Calculated properties

We ran r²SCAN+SOC on PuGa in Pm-3m and found that its density of states within about 0.2 eV of the Fermi level is 2.315 states/eV per atom, its largest spin moment on one atom is 5.081 μB and its largest orbital moment on one atom, in size is 1.489 μB.

We ran r2SCAN meta-GGA on BaCu2O3 in Cmmm (+1% biaxial strain in the (001) plane) and found that its density of states within about 0.2 eV of the Fermi level is 0.300 states/eV per atom, its energy relative to the unstrained cell is 2.673 meV/atom and its mean in-plane stress, positive in tension is 3.094 GPa.

When Cr3Zn in Cmmm is calculated with r2SCAN meta-GGA, the density of states within about 0.2 eV of the Fermi level is 0.573 states/eV per atom and the mean Fermi velocity is 3.763 10⁵ m/s.

When TiOsFeAl in F-43m (+3.6% biaxial strain in the (001) plane) is calculated with HSE12s, the density of states within about 0.2 eV of the Fermi level is 0.209 states/eV per atom, the spin polarisation near the Fermi level is 94.17 % and the largest spin moment on one atom is 3.362 μB.